HSE06 on r2SCAN+rVV10 geometries gives a free-standing ZrO2 slab (parent phase: tetragonal P42/nmc, orientation: (112), cation layers: 8) (planes indexed in a 3.6 × 3.6 × 5.2 Å lattice, strained by +3% along both in-plane axes, bare surfaces) (remark: not checked against measurements; it may have no barrier to the lower form; only metastable) a surface energy per unit area (mean of both faces, relative to the equally strained crystal) of 1.5 J m⁻², a relative energy (unstrained monoclinic P21/c bulk taken as zero) of 592.7 meV per cation and a magnitude of the vacuum-level offset between the two faces of 0.01 eV. LDA on r2SCAN+rVV10 geometries gives an M-phase (P21/c) Hf0.5Zr0.5O2 (011) film with 8 layers of metal ions and vacuum on both sides (alternating planes of hafnium and zirconium, lateral lattice allowed to relax, areas as originally cut, pristine surfaces) (remark: not checked against measurements) a surface energy per unit area (mean of both faces) of 1.7 J m⁻², a relative energy ΔE referenced to monoclinic P21/c bulk of 508.5 meV per cation and a magnitude of the vacuum-level offset between the two faces of 0.01 eV. r2SCAN on r2SCAN+rVV10 geometries gives a free-standing (010) slab of polar orthorhombic (Pca21) HfO2 with 6 cation layers (polar along c, peroxide formed by adding 2 O to each face of the 26 Å² cell) (remark: not checked against measurements) a surface energy per unit area (mean of both faces, relative to the crystal and free O2 at 0 K) of 2.2 J m⁻², an E − E_ref (ref.: bulk monoclinic P21/c with isolated O2 at 0 K) of 675.3 meV per cation, a parent-crystal ΔE vs. bulk monoclinic (P21/c) of 61.7 meV per cation, an adsorption energy per O atom as peroxide, relative to the bare film and O2 (negative if favorable) of 0.132 eV and a magnitude of the vacuum-level offset between the two faces of 1.31 eV.